DFT results

r2SCAN+rVV10 run on amorphous MoO3 surface bearing 4.1 OH groups per square nanometer, a model of the native oxide on Mo metal, reaction [C2H3O2]* + MoCl5 → Cl* + [C2H3O2]MoCl4* at a full inhibitor layer of acetic acid (bound by AcOH + OH* → C2H3O2* + H2O; 4.1 per nm²), less one molecule per cell,, in-plane cell area 1.46 nm² (remark: an unconfirmed saddle; one patch of a glass that a learned potential made; the reference layer relaxed to a lower form) finished: Bader partial charge on the reacting O atom in the transition-state structure = -1.25 e, Bader partial charge on the reacting Cl atom in the transition-state structure = -0.52 e
transition-state theory on optB88-vdW//r2SCAN+rVV10 run on clean c-TaN(100), distorted, reaction Hf(NMe2)4 → C8H23HfN4* + H* (by C-H scission, with the H going to the surface's N; Hf(NMe2)4 = tetrakis(dimethylamido)hafnium), at a gas pressure of 10 Pa, in a 1.54 nm² simulation cell (remark: r2SCAN+rVV10 missed its lab check on sticking probabilities; a structure isn't fully relaxed; includes a rearrangement of the surface; its electronic state is in doubt; the ideal slab's distortion is peculiar to this cell; with estimated vibrations) finished: log10(k/s⁻¹) from the adsorbed state at 250 °C = -0.8
transition-state theory on rev-vdW-DF2//r2SCAN+rVV10 run on clean TiN(100) surface, reaction [C4H6O2]H* + RuO4 → [C4H6O2]ORuO2(OH)* at a full inhibitor layer of butanoic acid (bound by nPrCOOH → C4H7O2* + ½ H2; 5.6 per nm²), at a gas pressure of 10 Pa, in a 1.78 nm² simulation cell (remark: not checked against measurements; an unconfirmed saddle; each molecule is taken to wait as the bound ion; with estimated vibrations) finished: log10(k_−1/s⁻¹) for the reverse step at 250 °C = 0.8
transition-state theory on r2SCAN+rVV10 run on amorphous HfO2 film surface with an areal OH density of 6.7/nm², reaction O-H* + GaMe3 → O-GaMe2* + CH4 (GaMe3 = trimethylgallium) at a full inhibitor layer of butanethiol (bound by BuSH + OH* → C4H9S* + H2O; 3.3 per nm²), at a gas pressure of 10 Pa, in a 1.19 nm² simulation cell (remark: not checked against measurements; one patch of a glass that a learned potential made; with estimated vibrations) finished: log10[k_des(product) (s⁻¹)] at 250 °C = 11.4, log10 of the reaction probability at 250 °C = -7.9
optB88-vdW//r2SCAN+rVV10 run on β-Si3N4(0001) with 6.0 OH and 6.0 NH per nm², carrying the product of O-H* + Mo(NtBu)2(NMe2)2 → O-Mo(NtBu)2(NMe2)* + HNMe2, reaction Mo(NtBu)2(NMe2)* + H2 → MoH(NtBu)(NHtBu)(NMe2)*, in-plane cell area 1.50 nm² (remark: not checked against measurements; the precursor's own reaction is doubtful; the slab has a lower form) finished: reaction energy from the separated reactants to the adsorbed products = 0.11 eV
r2SCAN+rVV10 run on clean W(110), reaction Mo(NMe2)4 → C8H23MoN4* + H* (by C-H scission; Mo(NMe2)4 = tetrakis(dimethylamido)molybdenum) at a full inhibitor layer of butanethiol (bound by BuSH → C4H9S* + ½ H2; 6.1 per nm²), less one molecule per cell,, in-plane cell area 1.48 nm² (remark: not checked against measurements; from a constrained structure, not a true saddle; the reference layer relaxed to a lower form) finished: transition-state energy relative to the separated reactants = 3.49 eV, activation barrier from the adsorbed state = 4.06 eV, E_TS(inhibited) − E_TS(uninhibited), each at its best site = 7.88 eV
transition-state theory on r2SCAN+rVV10 run on clean Co(0001), reaction [C6H17N2Si]* + Ru(EtCp)2 → EtCp* + [C6H17N2Si]Ru(EtCp)* (Ru(EtCp)2 = bis(ethylcyclopentadienyl)ruthenium) at a full inhibitor layer of bis(dimethylamino)dimethylsilane (bound by SiMe2(NMe2)2 → SiC6H17N2* + ½ H2; 0.7 per nm²), at a gas pressure of 10 Pa, in a 1.47 nm² simulation cell (remark: not checked against measurements; from a constrained structure, not a true saddle; with estimated vibrations) finished: log10(k/s⁻¹) from the adsorbed state at 250 °C = -9.1
transition-state theory on r2SCAN+rVV10 run on clean Cu(111), reaction Ru(tmm)(CO)3 → Ru(CO)3* + tmm* (Ru(tmm)(CO)3 = tricarbonyl(trimethylenemethane)ruthenium) at a full inhibitor layer of butanoic acid (bound by nPrCOOH → C4H7O2* + ½ H2; 6.1 per nm²), at a gas pressure of 10 Pa, in a 1.48 nm² simulation cell (remark: not checked against measurements; a surface atom is drawn up, over an unknown barrier; from a constrained structure, not a true saddle; its electronic state is in doubt; the inhibitors move aside, over an unknown barrier; with estimated vibrations) finished: Arrhenius activation energy of the surface reaction starting from the adsorbed state at 250 °C = 3.82 eV, log10 of the forward prefactor in s⁻¹ at 250 °C, with the adsorbed state as the initial state = 13.3, log10(k/s⁻¹) from the adsorbed state at 250 °C = -23.5, log10 of the reaction probability at 250 °C = -38.3
r2SCAN+rVV10 run on hydroxylated hexagonal La2O3(0001), with 10.0 OH per nm², MoCl5 adsorbed on a full inhibitor layer of aniline (bound by aniline + OH* → C6H6N* + H2O; 3.3 per nm²), 1.20 nm² cell (remark: not checked against measurements; the adsorbed precursor is ionized, so this holds only at about one per cell; the slab has a lower form; the surface has many forms, and lower ones may exist) finished: molecular ΔE_ads (negative for binding) = -1.07 eV
rev-vdW-DF2//r2SCAN+rVV10 run on clean Ru(0001), reaction [C12H28NSi]* + HfCl4 → Cl* + [C12H28NSi]HfCl3* at a full inhibitor layer of (dimethylamino)dimethyl(octyl)silane (bound by SiMe2(nOct)(NMe2) → SiC12H28N* + ½ H2; 1.9 per nm²), less one molecule per cell,, in-plane cell area 1.57 nm² (remark: not checked against measurements; the reference layer relaxed to a lower form) finished: reaction energy from the separated reactants to the adsorbed products = -0.30 eV
r2SCAN+rVV10 run on OH-terminated wurtzite ZnO(0001) with a bridging hydroxyl density of 5.6 nm⁻², HfCl4 adsorbed on a full inhibitor layer of aniline (bound by aniline + OH* → C6H6N* + H2O; 4.9 per nm²), less one molecule per cell,, in-plane cell area 1.44 nm² (remark: the polar slab has an unscreened field) finished: d_min(Cl_molecule–H_inhibitor) = 2.86 Å, height of the precursor Hf atom above the topmost heavy atom of the undisturbed layer = 1.3 Å, net QTAIM (Bader) charge of the adsorbed species = 0.00 e
transition-state theory on rev-vdW-DF2//r2SCAN+rVV10 run on clean Mo(110), reaction C5H14NSi* → CH2* + C4H12NSi* at a full inhibitor layer of (dimethylamino)trimethylsilane (bound by SiMe3(NMe2) → SiC5H14N* + ½ H2; 2.0 per nm²), in-plane cell area 1.54 nm² (remark: r2SCAN+rVV10 missed its lab check on layers' densities and losses; with estimated vibrations) finished: Arrhenius E_a,fwd at 250 °C = 0.23 eV, log10[k₊ (s⁻¹)] for the forward reaction at 250 °C = 10.3, log10 of the site-normalised forward rate (s⁻¹) at 250 °C, reverse step neglected = 10.3
transition-state theory on optB88-vdW//r2SCAN+rVV10 run on Si0.5Ge0.5(100)-(2×1):H (1 H per dimer atom), reaction Ru(dmbd)(CO)3 → Ru(dmbd)(CO)2* + CO (Ru(dmbd)(CO)3 = tricarbonyl(2,3-dimethylbutadiene)ruthenium), at a gas pressure of 10 Pa, in a 1.22 nm² simulation cell (remark: r2SCAN+rVV10 missed its lab check on sticking probabilities; one random arrangement of the alloy; with estimated vibrations) finished: log10(net TOF / s⁻¹) at 150 °C, without competing reactions = -10.3, log10(net TOF / s⁻¹) at 250 °C, without competing reactions = -8.4, log10(net TOF / s⁻¹) at 350 °C, without competing reactions = -7.1, log10(net TOF / s⁻¹) at 450 °C, without competing reactions = -6.1
transition-state theory on ωB97M-V//r2SCAN+rVV10 run on Si(100)-(2×1), with one NH2 and one H on each dimer, and every NH2 on the same side of the row, reaction Si-H* + Ru(tmm)(CO)3 → Si-Ru(CO)3(tmm·H)* (Ru(tmm)(CO)3 = tricarbonyl(trimethylenemethane)ruthenium), 1.18 nm² cell, gas at 10 Pa (remark: r2SCAN+rVV10 missed its lab check on sticking probabilities; from a constrained structure, not a true saddle; the product can fall back, so it assumes a further step that takes 1 s; with estimated vibrations) finished: log10(net TOF / s⁻¹) at 150 °C, without competing reactions = -20.6, log10(net TOF / s⁻¹) at 250 °C, without competing reactions = -17.0, log10(net TOF / s⁻¹) at 350 °C, without competing reactions = -14.4, log10(net TOF / s⁻¹) at 450 °C, without competing reactions = -12.6
transition-state theory on optB88-vdW//r2SCAN+rVV10 run on a-WO3:OH (4.1 nm⁻², W native-oxide model) after MoO2Br2 chemisorption, O-H* + MoO2Br2 → O-MoO2Br* + HBr, reaction MoO2Br* + H2 → MoHO2* + HBr, at a gas pressure of 10 Pa, in a 1.46 nm² simulation cell (remark: not checked against measurements; one patch of a glass that a learned potential made) finished: Arrhenius activation energy of the surface reaction starting from the adsorbed state at 250 °C = 1.08 eV, log10(k/s⁻¹) from the adsorbed state at 250 °C = -0.3, log10(k_−1/s⁻¹) for the reverse step at 250 °C = 11.1, Arrhenius activation energy for product desorption into the gas phase at 250 °C = 0.31 eV, log10[k_des(product) (s⁻¹)] at 250 °C = 11.2, log10 of the reaction probability at 250 °C = -12.6
optB88-vdW//r2SCAN+rVV10 run on (101) surface of α-cristobalite SiO2 at a coverage of 4.9 NH2 nm⁻², reaction N-H* + Hf(MeCp)2Me(OMe) → N-Hf(MeCp)2Me* + MeOH (Hf(MeCp)2Me(OMe) = methoxo(methyl)bis(methylcyclopentadienyl)hafnium), in-plane cell area 1.63 nm² (remark: not checked against measurements; the slab has a lower form; the surface is metastable, as it has a lower form) finished: E(separated products) − E(separated reactants) = 0.08 eV
transition-state theory on r2SCAN+rVV10 run on bare tetragonal W2N(001), β-Mo2N-type, reaction Ru(tmm)(CO)3 → Ru(tmm)(CO)2* + CO* (Ru(tmm)(CO)3 = tricarbonyl(trimethylenemethane)ruthenium), at a gas pressure of 10 Pa, in a 1.46 nm² simulation cell (remark: this method missed its lab check on sticking probabilities; an unconfirmed saddle; the adsorbed molecule has a nearly broken bond; the product can fall back, so it assumes a further step that takes 1 s; the saddle may be that of another motion; the slab has a lower form; with estimated vibrations) finished: log10(net TOF / s⁻¹) at 150 °C, without competing reactions = 3.6, log10(net TOF / s⁻¹) at 250 °C, without competing reactions = 3.0, log10(net TOF / s⁻¹) at 350 °C, without competing reactions = 2.5, log10(net TOF / s⁻¹) at 450 °C, without competing reactions = 2.2
transition-state theory on optB88-vdW//r2SCAN+rVV10 (no better than guessing on published processes) run on Si(110), with one H on each top Si atom versus amorphous SiO2 with 4.1 OH per nm², initial uptake of HfCl4 with no inhibitor, precursor at 10 Pa (remark: r2SCAN+rVV10 missed its lab check on sticking probabilities; first steps on ideal surfaces, not a film's selectivity; one patch of a glass that a learned potential made; the limits are for a further step that takes 1 s or no time; the slab has a lower form; this approach missed its lab check on selectivity) finished: lower bound on log10[r(H:Si(110))/r(SiO2)] at 150 °C = -24.9, lower bound on log10[r(H:Si(110))/r(SiO2)] at 250 °C = -20.9, lower bound on log10[r(H:Si(110))/r(SiO2)] at 350 °C = -18.2, upper limit of the common logarithm of the uptake rate on H-passivated Si(110) relative to SiO2 at 150 °C = -15.8, upper limit of the common logarithm of the uptake rate on H-passivated Si(110) relative to SiO2 at 250 °C = -13.6, upper limit of the common logarithm of the uptake rate on H-passivated Si(110) relative to SiO2 at 350 °C = -12.0